DFT results

crystal & symmetry & system & functional & result & observed \\
\hline
CoFe$_{3}$Ni$_{8}$ & Pmmm, no. 47 & (100) biaxial strain, ε = -1.5% & PBEsol & unit cell dimension a 3.531 Å; unit-cell parameter b 3.460 Å; cell length c 10.24 Å; theoretical density 9.234 g/cm3; average nearest-neighbor distance ⟨d$_{NN}$⟩ 2.426 Å; min. Fe–1NN distance 2.416 Å & - \\
CsMn2F6 & Fd-3m & - & PBE+U & unit cell dimension a 10.77 Å & - \\
AlZn & P-6m2 & - & PBEsol & unit cell dimension a 2.795 Å; cell length c 4.576 Å; theoretical density 4.955 g/cm3; average nearest-neighbor distance ⟨d$_{NN}$⟩ 2.795 Å & - \\
ordered WS$_{0.75}$Te$_{1.25}$ & Pm, no. 6 & - & r2SCAN+D3(BJ) & unit cell dimension a 6.005 Å; unit-cell parameter b 3.357 Å; cell length c 14.29 Å; theoretical density 8.504 g/cm3; average nearest-neighbor distance ⟨d$_{NN}$⟩ 2.576 Å; cell angle beta (conventional cell) 95.03 ° & - \\
SnS2 & Fd-3m & - & PBE+D3(BJ) & unit cell dimension a 10.34 Å; theoretical density 4.396 g/cm3; average nearest-neighbor distance ⟨d$_{NN}$⟩ 2.577 Å; smallest separation between any tin atom and another atom 2.577 Å & SnS2 (hexagonal, P-3m1): density 4.5 g/cm³ \\
InN$_{2}$Y & P4/nmm, no. 129 & - & PBE & unit cell dimension a 3.443 Å; cell length c 9.418 Å; theoretical density 6.891 g/cm3; average nearest-neighbor distance ⟨d$_{NN}$⟩ 2.307 Å; min. N–1NN distance 2.244 Å; longest N bond length in the first coordination shell 2.436 Å & - \\
Hf$_{2}$O$_{8}$TiZr & Pm, no. 6 & - & PBEsol & unit cell dimension a 5.708 Å; unit-cell parameter b 3.398 Å; cell length c 7.290 Å; theoretical density 7.790 g/cm3; average nearest-neighbor distance ⟨d$_{NN}$⟩ 2.021 Å; cell angle beta (conventional cell) 109.8 ° & - \\
Ag$_{5}$MnO$_{4}$ & Pmn2$_{1}$, no. 31 & - & PBE+U & unit cell dimension a 9.566 Å; unit-cell parameter b 5.689 Å; cell length c 5.652 Å & - \\